DFT results

Q: What does r2SCAN meta-GGA give for Mn2Co4GaSi (R-3m)?
A: The μ0M is 1.19 T and the DOS spin polarization at EF is 70 %.

Q: What does r2SCAN meta-GGA give for Nb2Fe3Co (P63/mmc, No. 194)?
A: The μ0M is 1.27 T and the DOS spin polarization at EF is 18 %.